Simulation summary

crystal & symmetry & theory & average plasma frequency [eV] \\
\hline
intermetallic Ti$_{2}$FeCo$_{5}$ & P4/mmm, tetragonal & r2SCAN, from the Fermi surface & 3.88 \\
intermetallic TaNiAl & Cmcm, orthorhombic & r2SCAN, from the Fermi surface & 1.96 \\
C14 zirconium dialuminide & P6$_{3}$/mmc, hexagonal & r2SCAN, from the Fermi surface & 1.98 \\
intermetallic CaAg$_{5}$Al$_{7}$ & Imm2, orthorhombic & r2SCAN, from the Fermi surface & 4.79 \\
intermetallic ZrTiNi$_{2}$ & Amm2, orthorhombic & r2SCAN, from the Fermi surface & 3.26 \\
Zr$_{9}$C$_{6}$As$_{4}$ & P$\bar{3}$m1, trigonal & r2SCAN, from the Fermi surface & 3.35 \\
intermetallic WRu$_{2}$Ir & P4/mmm, tetragonal & r2SCAN, from the Fermi surface & 6.22 \\
MoAlSi (molybdenum aluminum silicide) & Fdd2, orthorhombic & r2SCAN, from the Fermi surface & 3.38 \\
Hf3ZrNi4 & Pmm2 & r2SCAN, from the Fermi surface & 3.65 \\
ScVRu2 & Fm-3m & r2SCAN, from the Fermi surface & 3.17 \\
NbNi & R-3m & r2SCAN, from the Fermi surface & 2.05 \\
intermetallic CoOsAl$_{2}$ & Fm$\bar{3}$m, cubic & r2SCAN, from the Fermi surface & 5.33 \\
TiNbAl2 & I4/mmm & r2SCAN, from the Fermi surface & 4.78 \\
intermetallic Co$_{4}$GaAl$_{3}$ & Im$\bar{3}$m, cubic & r2SCAN, from the Fermi surface & 4.25 \\
ScHf3Al8 & R3m & r2SCAN, from the Fermi surface & 2.50 \\
intermetallic W$_{2}$OsRh$_{3}$ & P2/c, monoclinic & r2SCAN, from the Fermi surface & 4.41 \\
intermetallic Ta$_{2}$NiAl$_{3}$ & P6$_{3}$/mmc, hexagonal & r2SCAN, from the Fermi surface & 3.04 \\
iron monoaluminide & Imma, orthorhombic & r2SCAN, from the Fermi surface & 2.63 \\
Heusler Ru$_{2}$HfAl & - & r2SCAN, from the Fermi surface & 4.77 \\
Pt$_{4}$Si$_{7}$ (platinum silicide) & R$\bar{3}$m, rhombohedral & r2SCAN, from the Fermi surface & 4.12 \\
intermetallic LuNi & Pnma, orthorhombic & r2SCAN, from the Fermi surface & 4.00 \\
full-Heusler Co$_{2}$TiGe & - & r2SCAN, from the Fermi surface & 2.95 \\
Heusler Ni$_{2}$ZrSn & - & r2SCAN, from the Fermi surface & 4.00 \\
intermetallic TiV$_{3}$Ni$_{12}$ & P4/mmm, tetragonal & r2SCAN, from the Fermi surface & 3.65 \\